Computed values

Ga3AlPAs3 (Amm2), +0.75% biaxial strain in the (001) plane; LAK (remark: doubtful: the cell may not be fully relaxed); calculated band-gap energy: 1.5 eV
Na2LiAc3Sb3H3 (R32); M05; calculated band-gap energy: 1.6 eV
C$_2$SiTi (R3m), +0.5% [0001] uniaxial strain; sX-LDA; calculated band-gap energy: 1.8 eV
CsRbBr2 (P-6m2); hybrid DFT (HSE06); calculated band-gap energy: 5.1 eV
BeCdSe$_2$ (Pmn2$_1$); HISS+SOC; calculated band-gap energy: 2.8 eV
Mg3Hf2TiIr3Al3 (Imm2), +0.75% biaxial strain in the (001) plane; hybrid DFT (HSE06); calculated band-gap energy: 1.5 eV
AuMo (Cmme), at the lattice parameters of NbAu; DFT (PBEsol); calculated band-gap energy: 0.0 eV
CdO$_6$SeTi (P312); DFT (PBEsol); calculated band-gap energy: 1.3 eV